DFT results

DFT (PBE) predicts that tetragonal Sr2SO (space group No. 123) (remark: doubtful: the cell and its end members may not have kept one structure) has an energy of mixing from SrO and SrS in the Fm-3m structure of 223.5 meV/atom.